Computed values

Within r2SCAN, ScZn2 in P6/mmm is found to have a heat of formation of -0.42 eV per atom. cubic antiperovskite AuCa₃N was studied in PBEsol, where its heat of formation equals -0.78 eV per atom. Within PBEsol, orthorhombic NS₃Sc₄ in Cmmm is found to have a heat of formation of -1.98 eV per atom. Within PBEsol, orthorhombic Cs₂K₂Te₄Ti in C222 is found to have a heat of formation of -0.89 eV per atom. Within PET-OMat-S (machine-learned potential), tetragonal ordered InP₀.₆Sb₀.₄ in I4̄m2 is found to have a heat of formation of -0.15 eV per atom. orthorhombic RhV in Pmma was studied in RPA@PBEsol (remark: doubtful: it includes the strain energy of another functional's geometry), where its heat of formation equals -0.37 eV per atom. hexagonal Al₃Ga₂IrSc₃ in P6̄2m was studied in HSE06 (remark: doubtful: it includes the strain energy of another functional's geometry), where its heat of formation equals -0.91 eV per atom. In5SnSb3Te in P1 was studied in r2SCAN, where its heat of formation equals -0.24 eV per atom. tetragonal ordered PbS₀.₈Te₀.₂ in I4̄m2 was studied in SCAN+rVV10 (remark: doubtful: it includes the strain energy of another functional's geometry), where its heat of formation equals -0.29 eV per atom. Within PET-OMat-S (machine-learned potential), Ti2NiAg in P4mm is found to have a heat of formation of -0.18 eV per atom. Within r2SCAN, rhombohedral ordered InP₀.₄As₀.₆ in R3m is found to have a heat of formation of -0.38 eV per atom. orthorhombic Mg₄PbPt₂SnSr₂ in Amm2 was studied in N12, where its heat of formation equals -0.43 eV per atom. hexagonal AlC₂MgW₄ in P6̄m2 was studied in r2SCAN+SOC, where its heat of formation equals 0.11 eV per atom. Within HSE06, orthorhombic GaLaZn in Imm2 is found to have a heat of formation of -0.61 eV per atom. cubic CMgY₃ in Pm3̄m was studied in r2SCAN, where its heat of formation equals -0.33 eV per atom. Within revTPSS, GeSi6C in P3m1 (remark: doubtful: it includes the strain energy of another functional's geometry) is found to have a heat of formation of 0.23 eV per atom.